Task: estimate the HSE06 hybrid DFT result for the (Mg_{Ga}–Mn_{Ga}) defect complex in wurtzite gallium(III) nitride (charge +1, spin 1, about Cs symmetry, nucleus: Mn with 4 N at 1.76 to 1.82 Å, part of the defect and with the most spin) (remark: transition-metal guests' couplings missed their lab check; the orbital term is left out, and may be large).
Answer: ⁵⁵Mn Fermi contact parameter -72.4 MHz and axial hyperfine constant b(⁵⁵Mn) (A∥ = A_iso + 2b) 11.4 MHz